First-principles data

PBEsol on HSE06 geometries gives a N_O-N_O pair in monoclinic zirconium oxide in P2_1/c, no. 14 (charge +2, spin 1, on the O site with 3 Zr at a mean 2.09 Å and the O site with 3 Zr at a mean 2.09 Å, about C1 symmetry, nucleus: Zr with 6 O at 2.07 to 2.26 Å and 1 N at 2.28 Å, 2.28 Å from the atom with the most spin) (remark: the ground state is unsure; the isotropic part is numerically unsure by about 3 MHz; the isotropic part lacks core polarization) an isotropic hyperfine parameter a for zirconium-91 of -20.3 MHz.
DD-PBE0 on HSE06 geometries gives a C_O-Mg_Hf pair in HZO in Pc, no. 7 (polar orthorhombic phase, Hf and Zr in alternate (001) planes, charge -1, spin 1/2, on the O site with 2 Hf and 1 Zr at a mean 2.11 Å, about C1 symmetry, nucleus: Zr with 6 O at 2.06 to 2.44 Å and 1 C at 2.31 Å, 2.31 Å from the atom with the most spin) (remark: the isotropic part is numerically unsure by about 3 MHz; the isotropic part lacks core polarization) an isotropic hyperfine parameter a for zirconium-91 of -47.6 MHz.
HSE06 predicts that a F_O-N_O pair in zircon-type ZrSiO4 (charge +1, spin 1/2, about Cs symmetry, nucleus: Zr with 6 O at 2.07 to 2.25 Å, 1 N at 2.22 Å and 1 F at 2.61 Å, 2.22 Å from the atom with the most spin) (remark: the isotropic part is numerically unsure by about 3 MHz; the isotropic part lacks core polarization) has an isotropic hyperfine parameter a for zirconium-91 of 14.4 MHz.
HSE06 predicts that a N_O-Zr_La pair in hexagonal lanthanum(III) oxide in P-3m1, no. 164 (charge +1, spin 1/2, on the O site with 6 La at a mean 2.73 Å, about C1 symmetry, nucleus: Zr with 5 O at 2.05 to 2.22 Å and 1 N at 2.34 Å, part of the defect, 2.34 Å from the atom with the most spin) (remark: this charge is never the stable one; the isotropic part is numerically unsure by about 3 MHz; the isotropic part lacks core polarization) has an isotropic hyperfine parameter a for zirconium-91 of 8.81 MHz.
PBEsol on HSE06 geometries gives S on O's site next to Zr on Hf's site in monoclinic HfO2 in P21/c (charge -1, spin 1/2, on the O site with 3 Hf at a mean 2.08 Å, about C1 symmetry, nucleus: Zr with 6 O at 2.18 to 2.28 Å and 1 S at 2.40 Å, part of the defect and with the most spin) (remark: hardly checked against measurements for such a metal; much of the isotropic part may be the PAW potential's error; the isotropic part is numerically unsure by about 3 MHz; the orbital term is left out, and may be large; the isotropic part lacks core polarization) an isotropic hyperfine parameter a for zirconium-91 of 46.3 MHz.
PBEsol on HSE06 geometries predicts that a Zr_Al-V_Al pair in 2H-aluminum nitride (charge 0, spin 1, about Cs symmetry, nucleus: Zr with 5 N at 1.95 to 2.57 Å, part of the defect, 4.27 Å from the atom with the most spin) (remark: the isotropic part is numerically unsure by about 3 MHz; the isotropic part lacks core polarization) has an isotropic hyperfine parameter a for zirconium-91 of 1.18 MHz.